Crystal  Symmetry  System  Functional  Remark  Formation energy [eV]
CuSiY  P4/nmm, #129  neutral V_Cu, 24-atom host supercell, chemical potentials taken from the elemental phases  r²SCAN+SOC  -  0.96
Hf2NiSi2  P4/mbm, #127  neutral Ni_Si, 30-atom host supercell, chemical potentials taken from the elemental phases  BEEF-vdW  doubtful: it includes the strain energy of another functional's geometry  0.72
As2Ba3P  P-62m, #189  neutral P_As, 36-atom host supercell, chemical potentials taken from the elemental phases  optB88-vdW  doubtful: it includes the strain energy of another functional's geometry  0.10
CdPb3Sn3Te7  P1, #1  neutral Te_Sn (site 3 of 3), 28-atom host supercell, chemical potentials taken from the elemental phases  SOGGA  doubtful: it includes the strain energy of another functional's geometry  1.17
Br4CuGa  I-4, #82  neutral V_Br, 30-atom host supercell, chemical potentials taken from the elemental phases  PET-OMat-S (machine-learned potential)  -  2.51
Ag2Au2BiSn  I4mm, #107  neutral Sn_Bi, 30-atom host supercell, chemical potentials taken from the elemental phases  SG4  doubtful: it includes the strain energy of another functional's geometry  -0.23
Sc5Ge3  Fmmm  neutral Ge vacancy (9-fold site), 32-atom cell, Ge-rich  r²SCAN  -  3.01
Au2Ca2PSb  P3m1, #156  neutral V_Ca (site 1 of 2), 24-atom host supercell, chemical potentials taken from the elemental phases  PET-MAD-S 1.6 (machine-learned potential)  -  3.36
GaAlTeSe  P3m1  neutral Te-on-Se antisite (site 1 of 4), 48-atom cell, from the pure elements  LDA  doubtful: it includes the strain energy of another functional's geometry  0.28
C5Nb2Si3  P3m1, #156  neutral V_C (site 2 of 5), 40-atom host supercell, chemical potentials taken from the elemental phases  r²SCAN  -  1.95
Hf6IrSb2  P31m, #157  neutral V_Hf (14-fold site), 27-atom host supercell, chemical potentials taken from the elemental phases  SevenNet-0 (machine-learned potential)  -  1.47
Hf3N4Ti  C2/m, #12  neutral V_Hf (site 3 of 4), 48-atom host supercell, chemical potentials taken from the elemental phases  PET-OMat-S (machine-learned potential)  -  2.49
AlMg6O8  Fm-3m, #225  neutral V_O (5-fold site), 60-atom host supercell, chemical potentials taken from the elemental phases  AM05  doubtful: it includes the strain energy of another functional's geometry  0.71
Zr3TiMoC5  Cm  neutral O interstitial, 30-atom cell, from the pure elements  r²SCAN  doubtful: it includes the strain energy of another functional's geometry  0.89
Al3AsGa3N5  P3m1, #156  neutral F_i, 48-atom host supercell, chemical potentials taken from the elemental phases  rev-vdW-DF2  doubtful: it includes the strain energy of another functional's geometry  -3.51
W2Pt3Pd  Pmm2  neutral W vacancy (next to 4 Pd, 6 Pt and 2 W), 36-atom cell, from the pure elements  r²SCAN+D3(BJ)  doubtful: it includes the strain energy of another functional's geometry  2.32
As2Au3KNa2  R-3m, #166  neutral V_As, 32-atom host supercell, chemical potentials taken from the elemental phases  r²SCAN  -  2.12
Se2TaTe2W  P3m1, #156  neutral V_Ta (next to 3 Se and 3 Te), 36-atom host supercell, chemical potentials taken from the elemental phases  SevenNet-l3i5 (machine-learned potential)  doubtful: it includes the strain energy of another functional's geometry  2.02
O6PoPtSr  P312, #149  neutral Po_i, 27-atom host supercell, chemical potentials taken from the elemental phases  LDA  doubtful: it includes the strain energy of another functional's geometry  1.25
Ta2WMo2Si3  C2/c  neutral W-on-Ta antisite, 32-atom cell, from the pure elements  r²SCAN  -  0.79
AsMnRb  P4/nmm, #129  neutral V_As, 24-atom host supercell, chemical potentials taken from the elemental phases  HSE06  doubtful: it includes the strain energy of another functional's geometry  2.08
AlFeMnNb  F-43m, #216  neutral Al_Nb, 32-atom host supercell, chemical potentials taken from the elemental phases  r²SCAN  doubtful  0.30
Cl6Cu2Mo  -  neutral V_Cl in a sheet, 36-atom host supercell, chemical potentials taken from the elemental phases  r²SCAN  -  1.86
Ca2IrAgC  P4/mmm  neutral Xe interstitial, 30-atom cell, from the pure elements  PET-MAD-S 1.6 (machine-learned potential)  -  4.60